DFT results

When Cu2MnIn (Fm-3m) is measured, the saturation magnetisation is 0.77 T (low temperature, T to 0 K). At the r²SCAN level, Cu2MnIn (space group Fm-3m) shows a maximum on-site magnetic moment of 3.98 μB, a saturation magnetisation μ_0M_s of 0.80 T, a magnitude of the spin polarization at the Fermi level of 23 % and an energy by which FM order is favored over the best competing order of 54 meV per magnetic atom.

At the r²SCAN level, Mn3Pt7 (space group No. 12) shows a maximum on-site magnetic moment of 4.11 μB, a saturation magnetisation μ_0M_s of 0.00 T, a magnitude of the spin polarization at the Fermi level of 0.00 % and an energy by which FM order is favored over the best competing order of -68 meV per magnetic atom.

At the r2SCAN+rVV10 level, MnGa2S4 (space group I-4) shows a maximum on-site magnetic moment of 4.18 μB, a saturation magnetisation μ_0M_s of 0.00 T and an energy by which FM order is favored over the best competing order of -8 meV per magnetic atom.

At the r²SCAN level, GdTa3O9 (space group No. 11) (remark: the magnetic order is undecided) shows a maximum on-site magnetic moment of 6.89 μB, a saturation magnetisation μ_0M_s of 0.00 T and an energy by which FM order is favored over the best competing order of 0.0 meV per magnetic atom.

According to r2SCAN+U, Co2Mn3O8 (space group No. 31) has a maximum on-site magnetic moment of 2.58 μB, a saturation magnetisation μ_0M_s of 0.27 T and an energy by which FM order is favored over the best competing order of -43 meV per magnetic atom.

According to r²SCAN, Sc4BS3 (space group No. 166) (remark: the magnetic order is undecided) has a maximum on-site magnetic moment of 0.22 μB, a saturation magnetisation μ_0M_s of 0.00 T, a magnitude of the spin polarization at the Fermi level of 0.00 % and an energy by which FM order is favored over the best competing order of -2 meV per magnetic atom.

At the r2SCAN+U level, BaNi3V2O8(OH)2 (space group No. 166) shows a maximum on-site magnetic moment of 1.67 μB, a saturation magnetisation μ_0M_s of 0.00 T and an energy by which FM order is favored over the best competing order of -1 meV per magnetic atom.

According to r²SCAN, Fe6Ga2B (space group No. 123) has a maximum on-site magnetic moment of 2.75 μB, a saturation magnetisation μ_0M_s of 1.56 T, a magnitude of the spin polarization at the Fermi level of 41 % and an energy by which FM order is favored over the best competing order of 50.6 meV per magnetic atom.

According to r²SCAN, CdMn2SnO6 (space group No. 146) has a maximum on-site magnetic moment of 3.94 μB, a saturation magnetisation μ_0M_s of 0.82 T and an energy by which FM order is favored over the best competing order of 30 meV per magnetic atom.

According to r²SCAN, MnFe2B4 (space group No. 71) has a maximum on-site magnetic moment of 2.42 μB, a saturation magnetisation μ_0M_s of 0.00 T, a magnitude of the spin polarization at the Fermi level of 0.00 % and an energy by which FM order is favored over the best competing order of -34 meV per magnetic atom.

According to r²SCAN, FeIr (space group No. 187) has a maximum on-site magnetic moment of 2.97 μB, a saturation magnetisation μ_0M_s of 0.00 T, a magnitude of the spin polarization at the Fermi level of 0.00 % and an energy by which FM order is favored over the best competing order of -216 meV per magnetic atom.

At the r²SCAN level, RuSb2O6 (space group P42/mnm) (remark: the magnetic order is undecided) shows a maximum on-site magnetic moment of 0.14 μB, a saturation magnetisation μ_0M_s of 0.02 T and a magnitude of the spin polarization at the Fermi level of 86 %.